First-principles data

[ωB97X-D3(BJ)] gaseous RhCp(chd)⁻, doublet, rearranged, anion of: (1,3-cyclohexadiene)(cyclopentadienyl)rhodium (remark: the ion is at best metastable): Hirshfeld charge of the rhodium atom = 0.22 e, Hirshfeld spin population ρ_spin(Rh) = 0.78
[HSE06 on r2SCAN geometries] a-InGaZnO (In:Ga:Zn = 4:2:3), O atom (bonded to 2 In and 1 Ga; 2.67 Å from the defect) at interstitial H (charge -1; as H on metal; nearest metals Ga at 1.6 Å, Zn at 2.0 Å, In at 2.7 Å, Zn at 3.0 Å and Zn at 3.3 Å) (remark: such values missed their lab check; a learned potential made the glass; usually not the lowest form at this charge): C_Q (e²qQ/h) of ¹⁷O = 5.48 MHz
[harmonic transition-state theory on rev-vdW-DF2] the reaction Ru(acac)2(CO)2* → Ru(CH3C(O)CHC(CH2)O)(acac)(CO)2* + H* on Ru(0001) precovered with 1.3 acac per nm², 1.59 nm² cell, acac: acetylacetonate (remark: this method missed its lab check on clean surfaces' barriers; the barrier may be too high, as the path starts above the reactants' lowest state; any barrier to entering the layer is left out; may be too fast, as any rise to the separated fragments isn't counted): log10(reaction probability per collision from the gas) at 300 °C, site blocking by the layer ignored = 0.0
[dielectric-dependent range-separated hybrid r2SCAN] Se-site Cr in free-standing 2H-MoSe2 single layer: favored charge state with the Fermi energy at the gap centre = 0.00 e, q_max (stable charge states) = 1 e, minimum stable defect charge q_min = -1 e
[r2SCAN+rVV10] single In atom on free-standing graphene with a divacancy, 4 rim atoms replaced by N and O in turn, at the relaxed adatom position (remark: this method missed its lab check): vertical distance from the sheet midplane = 1.67 Å
[a collision-limit estimate on r2SCAN-D4//PBE0-D3(BJ)] gas-phase reaction FeCp(SiH3)(CO)2 → FeCp(SiH3)(CO) + CO (remark: not checked against measurements; a ground state's spin is unsure): maximum possible log10 k∞ at 200 °C, k∞ in s⁻¹ = -6.1, maximum possible log10 k∞ at 300 °C, k∞ in s⁻¹ = -1.6, maximum possible log10 k∞ at 400 °C, k∞ in s⁻¹ = 1.5
[DD-PBE0 on r2SCAN geometries] rhodium interstitial in amorphous HfO2, mean of per-cell minimum-energy sites (remark: not checked against measurements; a learned potential made the glass): charge-state transition level (3+/+) referenced to the VBM = 2.37 eV, charge-state transition level (+/0) referenced to the VBM = 3.94 eV, charge-state transition level (0/-) referenced to the VBM = 4.11 eV
[rev-vdW-DF2] CpH* on HfN(100) (Hf/N termination) (remark: this method missed its lab check; the program warned about an electronic state): ΔE_ads (negative for stable adsorption) = -1.72 eV, formation energy (reference species: CH4(g), H2(g)) = 4.28 eV
[PBEsol + Boltzmann transport with electron-phonon scattering] L12 TiIr3 (remark: the same calculation in r2SCAN missed its lab check on Hall coefficients for a constant mean free path): ordinary Hall effect (OHE) coefficient at 295 K (weak field, negative for electrons) = 2.98 ×10⁻¹⁰ m³/C, Hall mobility limited by electron-phonon scattering at T = 295 K = 26 cm2/V·s
[PBEsol] AlN (P63mc), ordered alloy with Sc substituting for 1 of 2 Al atoms, B4 parent lattice, cell formula AlScN2, cell symmetry P3m1, total charge 0, complete (0001) planes of Sc, [0001] tensile test under uniaxial stress conditions: tensile Cauchy stress σ at a strain of 15% = 24.9 GPa, tensile Cauchy stress σ at a strain of 17.5% = 28.1 GPa, tensile Cauchy stress σ at a strain of 20% = 29.8 GPa, tensile Cauchy stress σ at a strain of 21.2% = 29.9 GPa, tensile Cauchy stress σ at a strain of 22.5% = 29.7 GPa, tensile Cauchy stress σ at a strain of 25% = 27.9 GPa
[RPBE//rev-vdW-DF2] SiH3 adsorbed on Si-terminated NiSi2(111) precovered with 3.3 (EtCp) per nm², 1.54 nm² cell (remark: the same calculation in rev-vdW-DF2 missed its lab check on clean surfaces; the layer has a lower arrangement that the search missed; the search may have missed a lower arrangement of the layer): formation energy (reference species: SiH4(g), H2(g)) = 0.47 eV
[binary-encounter-Bethe (BEB) theory on Hartree-Fock orbitals with an ωB97M-V threshold] gaseous AlPhCl, name: chloro(phenyl)aluminium (remark: not checked against measurements): maximum total EI cross section = 18.5 Å², energy of the electron-impact ionisation cross-section maximum = 69 eV
[rev-vdW-DF2//r2SCAN+rVV10] hydroxylated wurtzite ZnO(0001), with 5.6 bridging OH per nm², reaction O-H* + O-GaEt2* → (O)2GaEt* + C2H6 (later ligand exchange; following O-H* + GaEt3 → O-GaEt2* + C2H6; the grafted Ga is bonded to one O and one OH of the surface), 1.08 nm² cell (remark: not checked against measurements; the polar slab has an unscreened field): energy of reaction to the separated products, best of the sites examined = 0.45 eV
[ωB97M-V//PBE0-D3(BJ)] gas-phase reaction Mo(PhEt)2 → Mo(cyclo[C(CH2)CHCHCHCHCH])(PhEt) + CH3, PhEt: ethylbenzene (remark: not checked against measurements): enthalpy change for the reaction at 298 K = 312.5 kJ mol⁻¹
[r2SCAN+rVV10] layered hexagonal (held flat) Ga0.75Sc0.25N with O on 12.5% of the anion sites and compensating vacancies on 4.17% of the cation sites, stress-free, one quasi-random Ga34Sc12N42O6 cell (remark: not checked against measurements): unit-cell parameter a = 3.428 Å, c = 4.517 Å
[a collision-limit estimate on r2SCAN-D4//PBE0-D3(BJ) with Lindemann falloff] the gas-phase reaction CH3N(CH3)CH2C(CH3)O → CH3N(CH2)CH3 + CH3CO (remark: not checked against measurements): log10(k_max / s⁻¹) at 300 °C in 100 Pa N2, with k_max an upper bound on the rate constant = -5.5
[HSE06 ΔSCF on r2SCAN geometries] β-Ga2O3, bismuth replacing gallium, charge 0, on the Ga site with 6 O at 1.94 to 2.07 Å, atom: O with 3 Ga at 1.86 to 1.99 Å, 3.1 Å from the defect (remark: such values missed their lab check): O 1s core-level shift relative to the same site in the perfect crystal = 0.27 eV, O 1s core-level shift with respect to the site-averaged pristine bulk value = 0.40 eV
[transition-state theory on ωB97M-V//r2SCAN+rVV10] amorphous Si3N4 with 4.3 NH2 and 4.3 NH per 100 Å² of surface, reaction Ru(tmm)(CO)3 → Ru(tmm)(CO)2* + CO (Ru(tmm)(CO)3 = tricarbonyl(trimethylenemethane)ruthenium) at a full inhibitor layer of acetylacetone (enol) (bound by Hacac + NH2* → C5H7O2* + NH3; 3.4 per nm²), supercell area 1.16 nm², p_gas = 10 Pa (remark: not checked against measurements; from a constrained structure, not a true saddle; its edge-sharing tetrahedra may be unusually reactive; one patch of a glass that a learned potential made; the slab has a lower form; with estimated vibrations): log10(k/s⁻¹) from the adsorbed state at 250 °C = -47.2
[r²SCAN] amorphous indium zinc oxide with an atomic In:Zn ratio of 2:1, Zn atom (bonded to 4 O; 2.94 Å from the defect) at an O vacancy holding one H (charge -1; as H on metal; the missing O was bonded to 3 In and 1 Zn; nearest metals Zn at 1.8 Å, In at 1.8 Å, In at 2.2 Å, Zn at 2.9 Å and In at 3.2 Å) (remark: such values missed their lab check; a learned potential made the glass; it may ionize in a larger cell; metals trap two of the electrons, and in HSE06 such forms are almost never as stable as charge +1): nuclear quadrupole coupling constant C_Q of ⁶⁷Zn = 21.8 MHz, asymmetry parameter of the nuclear quadrupole interaction = 0.76
[r²SCAN] In2O3 in the amorphous state, O atom (bonded to 3 In; 3.93 Å from the defect) at an O vacancy holding two H (charge +2; as one H on metal and a hydroxyl; the missing O was bonded to 4 In; nearest metals In at 2.1 Å, In at 2.5 Å, In at 2.8 Å, In at 2.9 Å and In at 3.5 Å) (remark: not checked against measurements; a learned potential made the glass; without the cell's charged background, about 0.2 eV higher per unit of positive charge; with the core hole its sign may differ): O 1s XPS binding energy shift (initial-state approximation) referenced to the mean of all O sites in the defect-free film = -0.23 eV, initial-state chemical shift of the O 1s XPS binding energy from the same atom's defect-free value = 0.12 eV
[harmonic transition-state theory on optB88-vdW//rev-vdW-DF2] Al(CH3CH(CH2)CH3)2Cl* → Al(CH3CH(CH2)CH3)2* + Cl* on the Al-terminated Al3Ta(110) surface (remark: the same calculation in rev-vdW-DF2 missed its lab check on barriers; a pose with a barely broken bond is lower): log10 of the forward rate constant in s⁻¹ at 200 °C = 8.7, log10 of the forward rate constant in s⁻¹ at 300 °C = 9.4, log10 of the forward rate constant in s⁻¹ at 400 °C = 9.9
[r2SCAN-D4//ωB97X-D3(BJ)] the gas-phase ion-pair formation e⁻ + SiH2(OMe2) → SiH2⁻ + Me2O⁺ + e⁻ (remark: not checked against measurements): thermochemical reaction threshold ΔE(0 K) = 9.00 eV
[r2SCAN-D4/SMD//B3LYP-D4] Ge–H bond oxidation in GeH(GeH3)2-H (Ge cluster model) by aqueous HO2⁻, 1 further explicit water, etchant at 1 mol/L, one-step oxidation (remark: this method missed its lab check; the change with temperature is unreliable; with so few waters the separated reactants lie too high, so the etchant seems too reactive; ωB97M-V's barriers for Ge and SiGe are far above those from measured etch rates): log10(k_Eyring/s⁻¹) per bond at 80 °C with 1 mol/L etchant = 0.0
[HSE06] InGaZnO4 (P2/m), W on In's site next to a vacancy of Ga, Ga and Zn ordered in rows, charge +2, spin 1, on the In site with 6 O at a mean 2.19 Å, about C1 symmetry, nucleus: In with 6 O at 2.11 to 2.29 Å, 4.99 Å from the atom with the most spin (remark: the isotropic part lacks core polarization): ¹¹⁵In HFC tensor principal value closest to zero = -5.06 MHz, principal ¹¹⁵In hyperfine coupling constant of intermediate magnitude = -5.33 MHz, principal ¹¹⁵In hyperfine coupling constant of largest magnitude = -5.47 MHz